DFT results

1. bixbyite yttrium oxide, copper-for-yttrium substitution, charge 0, spin 1, on the Y site with 6 O at a mean 2.28 Å, about S6 symmetry, nucleus: Y with 6 O at 2.25 to 2.32 Å, 3.44 Å from the atom with the most spin, mean of 6 alike: r2SCAN on HSE06 geometries (remark: hardly checked against measurements for such a metal; the isotropic part lacks core polarization) isotropic part of the ⁸⁹Y hyperfine tensor 1.14 MHz, axial component b of the ⁸⁹Y hyperfine tensor (where A∥ = a + 2b) -0.14 MHz